PBEsol gives ZrHfO4 [Pmc21] a V/N of 20.8 Å³/atom.
MACE-MPA-0 (machine-learned potential) predicts that phenacite-type trigermanium tetranitride has a V/N of 12.7 Å³/atom.
PET-OMAD-S (machine-learned potential) predicts that Nb4AlC3 [P63/mmc] (-1.5% biaxial strain in the (11-20) plane) has a V/N of 12.5 Å³/atom.
MACE-MPA-0 (machine-learned potential) predicts that Zn₂Al₅ [C2/m] (under biaxial strain of +3% in the (001) plane) has a V/N of 16.6 Å³/atom.